Simulation summary

formula, symmetry, case, theory, remark, result
KLi3AgNBr2, R3m, -, PBEsol, -, E_f -0.8 eV/atom
CdHgZn2Se4, P3m1, at 4 GPa, DD-r²SCANH, -, calculated lowest direct bandgap 1.480 eV
InAl2GaBAs5, Cm, "+3% equibiaxial strain in (001), other strain components zero", HSE06, -, calculated energy band gap 1.2 eV
antiperovskite Sc3InN, Pm-3m, -3% uniaxial strain along [111], HSE06, -, lowest optical-branch frequency at the BZ center (negative for an imaginary mode) 154.7 cm^-1
aluminum indium selenide AlIn3Se4, Pm-3m, -, PBEsol, -, cell volume per atom 24 A^3/atom
intermetallic Ba2Ag, Amm2, -, PET-OMat-S (machine-learned potential), -, G_VRH 7.28 GPa; E_VRH 18.49 GPa; Poisson's ratio νH in the Hill approximation 0.269; polycrystalline longitudinal sound velocity 2.303 km/s; aggregate shear-wave velocity VS 1.294 km/s; elastic-constant Debye temperature TD 117.4 K
BaZnTe2O7, Ama2, -, r²SCAN+D3(BJ)-ATM, -, average high-frequency dielectric constant 3.976; direction-averaged n(0) 1.994
V4Ni, C2/m, on the lattice of V4Rh, AM05, -, density of states N(E) averaged over approximately EF ± 0.2 eV 1.427 states/eV per atom
intermetallic BaPt3Cu2, P6/mmm, -, PBEsol, -, "C33 247.7 GPa; C44 62.84 GPa; ħω_p (directional average) 3.546 eV; ħω_p,ab 3.554 eV; intraband plasma energy for polarisation parallel to the c axis 3.530 eV; direction-averaged ρλ 19.97 10⁻¹⁶ Ω m²"
B2PAs, P-4m2, -, r2SCAN, -, lowest optical-branch frequency at the BZ center (negative for an imaginary mode) 261.2 cm^-1; mean phonon thermal conductivity κph at a temperature of 300 K 419.8 W/m-K; κL perpendicular to c at 300 K 451.0 W/m-K; lattice thermal conductivity parallel to c (300 K) 357.3 W/m-K; lattice thermal conductivity (κxx + κyy + κzz)/3 at 300 K with one isotope per element 448.5 W/m-K
CdZn4Se2Te3, R3m, -, HSE06, -, calculated energy band gap 1.5 eV
rubidium cadmium fluoride Rb2CdF4, I4/mmm, +1.6% biaxial strain parallel to (001), PBEsol, without LO-TO splitting, ω_max(Γ) 368 cm^-1